LiAl$_2$F$_7$ (100) surface [C2/c, no. 15]
functional: r2SCAN
surface energy γ: 0.6 J m⁻²

W2O3(PO4)2 [R-3m]
functional: r2SCAN+U
cell volume per atom: 12 Å³/atom

pyrochlore scandium disilicate (110) surface [Fd$\bar{3}$m, no. 227]
functional: r2SCAN+rVV10
remark: may be polar
surface energy γ: 2.1 J m⁻²

MgZn$_3$Se$_4$ [I$\bar{4}$2m, no. 121]
functional: r2SCAN
enthalpy of formation: -1.0 eV/atom

CdInAsS [R3m, no. 160]
functional: strained cells' stresses (r2SCAN+rVV10)
AMSET input longitudinal modulus: 91 GPa

perovskite PrRhO$_3$
functional: r2SCAN+rVV10
density: 7.91 g/cm^3
energy relative to competing phases: -73 meV/atom

RaTiO3 [R3m]
functional: DD-RSH-CAM with spin-orbit coupling
theoretical E$_{gap}$: 5.5 eV

MgV$_2$F$_6$ [C2/m, no. 12], temperature: 300
functional: Boltzmann equation in the hybrid HSE06
remark: without scattering by spins
direction-averaged lattice thermal conductivity κ$_{lat}$ at 300 K from the HSE06 phonon BTE: 12.53 W/(m·K)
κ$_L$ along the lowest-κ$_L$ direction (HSE06, 300 K): 7.54 W/(m·K)
lattice thermal conductivity anisotropy κ$_{max}$/κ$_{min}$ at 300 K (HSE06): 2.5

MgInAlS$_4$ [Imma, no. 74]
functional: G0W0 from r2SCAN (with r2SCAN's spin-orbit coupling added)
theoretical E$_g$^dir (G0W0+SOC): 3.09 eV
theoretical minimum direct gap minus fundamental gap from G0W0 with spin-orbit coupling: 0.00 eV

Hf$_7$TiO$_{16}$ [P1, no. 1]
functional: G0W0 with spin-orbit coupling
theoretical E$_{gap}$: 5.3 eV

TeSeO4 [Ima2]
functional: G0W0 with the Bethe-Salpeter equation (from r2SCAN)
lowest direct excitonic transition energy from G₀W₀ and the Bethe–Salpeter equation: 4.47 eV
theoretical electron–hole binding energy counted in the optical gap E$_{opt}$: 0.62 eV

Nd$_2$CuSbSe$_5$ [Pnma, no. 62]
functional: HSE06
remark: 4f levels left out
theoretical E$_{gap}$: 1.0 eV

ScNbIr2Bi2 [P-4m2, #115], temperature: 300, grain: 50
functional: Boltzmann equation in PET-MAD, on a structure that the potential relaxed and DFT didn't
direction-averaged κ$_L$ for 50 nm grains at 300 K from the phonon BTE with an MLIP: 3.04 W/(m·K)

GaAlO$_3$ [C2/m, no. 12], temperature: 300, mass of: Al, mass: 58.9
functional: Boltzmann equation in PET-MAD, on a structure that the potential relaxed and DFT didn't, with Al's mass set to 58.9
mean phonon thermal conductivity at 300 K from ML-potential Boltzmann transport with mass substitution on one element: 22.64 W/(m·K)
largest principal value of the MLIP-BTE lattice thermal conductivity tensor at 300 K after mass substitution on one element: 27.52 W/(m·K)
lattice thermal conductivity along the least conductive direction at 300 K (BTE, machine-learned potential, atomic mass of one element changed): 17.42 W/(m·K)
κ$_L$,max/κ$_L$,min at 300 K with the mass of one element altered (MLIP, BTE): 1.58
MLIP-BTE mean phonon thermal conductivity κ$_{ph}$ at 300 K with no isotopic disorder and the atomic mass of one element replaced: 22.82 W/(m·K)
MLIP-BTE average phonon linewidth normalized by frequency at 300 K with mass substitution on one element: 1.07 %

Li$_2$ZnAl$_2$(CN$_2$)$_5$ (110) surface [C222, no. 21]
functional: r2SCAN
surface energy γ: 0.7 J m⁻²

Na3Li2SrNbNiAs4 [P1]
functional: r2SCAN
density: 4.11 g/cm^3
energy relative to competing phases: 30 meV/atom
cohesive energy E$_c$: 3.32 eV/atom

HfTi2N3 [Immm]
functional: r2SCAN
enthalpy of formation: -1.9 eV/atom

Si8BC8P [P3m1]
functional: r2SCAN+rVV10, without spin-orbit coupling, averaged at 300 K, over all directions
mean hole effective mass m$_h$*: 0.68 m₀

MgBeS2 [I-42d], temperature: 300
functional: Boltzmann equation in PET-MAD, on a structure that the potential relaxed and DFT didn't
relative weight of the Wigner coherence term in κ$_{lat}$ at 300 K (BTE with an ML interatomic potential): 1.16 %
relative weight of the four-phonon channel in the scattering of phonons that carry heat, from MLIP-based Boltzmann transport at 300 K: 6.2 %
phonon mean-free-path at a normalised accumulated thermal conductivity of 0.5 at 300 K (Peierls–Boltzmann equation, ML interatomic potential): 88.5 nm
κ$_L$ along a at 300 K (MLIP, BTE): 25.98 W/(m·K)
lattice thermal conductivity along the b axis at 300 K from the Boltzmann transport equation with a machine-learning potential: 25.98 W/(m·K)
lattice thermal conductivity κ$_L$ in the c direction at 300 K from the phonon BTE with a machine learning interatomic potential: 21.80 W/(m·K)

HfTaPS (103) surface [Imm2, no. 44]
functional: r2SCAN
surface energy γ: 1.9 J m⁻²

Si$_2$As$_2$O$_7$ [C2, no. 5]
functional: G0W0 with spin-orbit coupling
theoretical E$_{gap}$: 7.6 eV

magnesium aluminum oxide spinel [Fd$\bar{3}$m, no. 227], temperature: 300, grain: 20
functional: HSE06
phonon thermal conductivity along c at 300 K from Boltzmann transport calculations with the HSE06 hybrid functional: 36.16 W/(m·K)
measured: thermal conductivity = 15.1 W/(m K) (spinel, ceramic)

zinc rhodium oxide spinel (111) surface
functional: r2SCAN
surface energy γ: 1.8 J m⁻²

YTc3Si2 [Cccm]
functional: r2SCAN+rVV10
cell volume per atom: 16 Å³/atom